Calculated properties

regular O atom near the a-HfO2/a-InGaZn4O7 interface, 1.8 Å into the amorphous HfO2 from interface 1, total charge +1, reaction: O-H → H on another O, sought towards the channel's middle by r²SCAN + transition-state theory with a kT/h prefactor (remark: one path at one site in one model; not checked against measurements) -> lg(k_f/s⁻¹), ZPE-corrected, at 125 °C 8.8, lg(k_f/s⁻¹), ZPE-corrected, at 400 °C 10.7, base-10 logarithm of the reverse rate constant (s⁻¹) including zero-point energy at 125 °C 9.0, base-10 logarithm of the reverse rate constant (s⁻¹) including zero-point energy at 400 °C 10.8